First-principles data

rev-vdW-DF2 run on cyclo[CCCHCHCHCH](ads) + O(ads) → cyclo[CCCCHCHCH](ads) + OH(ads) on Rh(100) (remark: this method missed its lab check) finished: energy barrier measured from the isolated adsorbed reactants = 1.21 eV
RPBE//rev-vdW-DF2 run on reaction Ir(MeCp)* + O* → Ir* + cyclo[C(CH3)CH(O)CHCHCH]* on Ir(100) (remark: the saddle is only one stage's, and another may be higher; DFT didn't follow the whole path) finished: energy barrier measured from the isolated adsorbed reactants = 3.17 eV